DFT results

1. ring-opening reaction of cyclo[CH(O)CHCHCHCH]* to adsorbed CHCHCHCHCHO over Rh(111): harmonic transition-state theory on optB88-vdW//rev-vdW-DF2 (remark: the same calculation in rev-vdW-DF2 missed its lab check on barriers) base-10 logarithm of the forward reaction rate constant in s⁻¹ at 200 °C 6.5, base-10 logarithm of the forward reaction rate constant in s⁻¹ at 300 °C 7.7, base-10 logarithm of the forward reaction rate constant in s⁻¹ at 400 °C 8.6, lg(k<sub>rev</sub>/s⁻¹) at 300 °C 4.0
2. loss of one I atom from adsorbed SiBrI<sub>2</sub> to the surface, forming SiBrI* and I*, on Si-terminated TiSi<sub>2</sub> (C54) (111): harmonic transition-state theory on rev-vdW-DF2 (remark: this method missed its lab check on barriers) base-10 logarithm of the forward reaction rate constant in s⁻¹ at 200 °C 11.5, base-10 logarithm of the forward reaction rate constant in s⁻¹ at 300 °C 11.6, base-10 logarithm of the forward reaction rate constant in s⁻¹ at 400 °C 11.7, log10 of the reverse rate constant in s⁻¹ at 300 °C, per site at unit coverages 9.8
3. bond scission of adsorbed SiCl<sub>3</sub>CH<sub>3</sub> that gives SiCl<sub>2</sub>CH<sub>3</sub>* and Cl* on ruthenium (0001): harmonic transition-state theory on optB88-vdW//rev-vdW-DF2 (remark: the same calculation in rev-vdW-DF2 missed its lab check on barriers) base-10 logarithm of the forward reaction rate constant in s⁻¹ at 200 °C 7.8, base-10 logarithm of the forward reaction rate constant in s⁻¹ at 300 °C 8.7, base-10 logarithm of the forward reaction rate constant in s⁻¹ at 400 °C 9.2, log10 of the reverse rate constant in s⁻¹ at 300 °C, per site at unit coverages -8.9, log10 of the reactive sticking coefficient at 300 °C -1.7
4. the reaction HfN* → Hf* + N* on Hf/N-terminated HfN(100): harmonic transition-state theory on r2SCAN+rVV10//rev-vdW-DF2 (remark: the same calculation in rev-vdW-DF2 missed its lab check on barriers; the program warned about an electronic state) base-10 logarithm of the forward reaction rate constant in s⁻¹ at 200 °C -20.5, base-10 logarithm of the forward reaction rate constant in s⁻¹ at 300 °C -14.7, base-10 logarithm of the forward reaction rate constant in s⁻¹ at 400 °C -10.6, log10 of the reverse rate constant in s⁻¹ at 300 °C, per site at unit coverages 10.7
5. reaction HI* + Br* → HBr* + I* on Mo(110) precovered with 6.2 I per nm², lateral cell area: 1.12 nm²: harmonic transition-state theory on optB88-vdW//rev-vdW-DF2 (remark: the same calculation in rev-vdW-DF2 missed its lab check on clean surfaces' barriers; only an estimate, as no saddle converged) log10 of the forward reaction rate per site in s⁻¹ at unit coverages and 200 °C -5.3, log10 of the forward reaction rate per site in s⁻¹ at unit coverages and 300 °C -2.2, log10 of the forward reaction rate per site in s⁻¹ at unit coverages and 400 °C 0.0, log10 of the reverse rate constant in s⁻¹ at 300 °C, per site at unit coverages -2.4
6. the reaction SiCl2SiCl3* → SiCl3* + SiCl2* on Si-terminated tetragonal MoSi2(112) precovered with 3.2 CH per nm², 1.24 nm² cell: harmonic transition-state theory on RPBE//rev-vdW-DF2 (remark: the barrier may be too high, as the path starts above the reactants' lowest state; the surface itself rearranges) base-10 logarithm of the forward reaction rate constant in s⁻¹ at 200 °C -1.3, base-10 logarithm of the forward reaction rate constant in s⁻¹ at 300 °C 1.0, base-10 logarithm of the forward reaction rate constant in s⁻¹ at 400 °C 2.7
7. transformation of surface-bound Mo(NH<sub>3</sub>)F<sub>5</sub> into surface-bound Mo(NH<sub>2</sub>)(HF)F<sub>4</sub> on the Mo/N-terminated (001) facet of β-phase Mo<sub>2</sub>N: harmonic transition-state theory on RPBE//rev-vdW-DF2 (remark: a reactant or product has no intact minimum; further bonds break past the saddle) base-10 logarithm of the forward reaction rate constant in s⁻¹ at 200 °C 11.3, base-10 logarithm of the forward reaction rate constant in s⁻¹ at 300 °C 11.7, base-10 logarithm of the forward reaction rate constant in s⁻¹ at 400 °C 11.9
8. the reaction COH* → OH* + C* on Ni-terminated δ-Ni2Si(100) (axes b < a < c): harmonic transition-state theory on optB88-vdW//rev-vdW-DF2 (remark: the same calculation in rev-vdW-DF2 missed its lab check on barriers) base-10 logarithm of the forward reaction rate constant in s⁻¹ at 200 °C 1.3, base-10 logarithm of the forward reaction rate constant in s⁻¹ at 300 °C 3.3, base-10 logarithm of the forward reaction rate constant in s⁻¹ at 400 °C 4.7, log10 of the reverse rate constant in s⁻¹ at 300 °C, per site at unit coverages 0.3